DFT results

CaF₈Pb₃ [Pm3̄m, No. 221]; DFT-PBEsol; electron effective mass: 2.33 electron masses
Li₂NbO₆Ta [Imm2, No. 44]; AM05; electron effective mass: 0.56 electron masses
CsKNa₂Se₂ [P4mm, No. 99]; mBJ; electron effective mass: 0.37 electron masses
O₉Pb₄Ta₂ [P6₃/m, No. 176]; r²SCAN+rVV10 (remark: doubtful); electron effective mass: 3.53 electron masses
InLiO₂ [P3m1, No. 156]; mTASK; electron effective mass: 0.44 electron masses
CaS₂ [Immm, No. 71]; DFT-r2SCAN; electron effective mass: 0.34 electron masses
Al₃AsP₂ [P3m1, No. 156]; DFT-PBEsol; electron effective mass: 0.32 electron masses
Cd₂S₇Zn₅ [R3m, No. 160]; DFT-r2SCAN; electron effective mass: 0.19 electron masses